r²SCAN+rVV10 run on Sr-doped 180° (010) domain wall (Sr on the Zr site) in the polar orthorhombic Pca2_1 phase of ZrO2, with the tetragonal pattern kept and the polar layers in register, charge -2, defect at (0, 0, 0) of the non-polar parent's cell, one defect per 54 Å² of wall finished: shortest bond of Sr (at its best place at the wall) = 2.32 Å, Bader charge of Sr (at its best place at the wall) = 1.58 e, shortest bond of Sr (in its preferred domain) = 2.28 Å, Bader charge of Sr (in its preferred domain) = 1.59 e